DFT results

* TiSnSe4 (P-3m1), Al substituting for Sn, 1 in 6: r²SCAN+D3(BJ) calculated energy of the lowest unoccupied state relative to the highest occupied state 0.000 eV
* LaPd4In2, (101) film, about 9 Å thick (on the ordered crystal's own axes), with Cd for the outermost In: N12 work function 4.04 eV
* rhombohedral FeMn3Si4 (No. 146), neutral Si vacancy (next to 1 Fe, 6 Mn and 6 Si), calculated in a cell of 32 atoms: r²SCAN average outward displacement of the defect's nearest neighbors -0.025 Å, largest displacement magnitude among host-lattice atoms 0.059 Å
* rhombohedral La2Se3 (No. 167): r²SCAN E_f -2.29 eV per atom [experiment: La2Se3 (cubic, I-43d): formation enthalpy -933 kJ/mol (298 K)]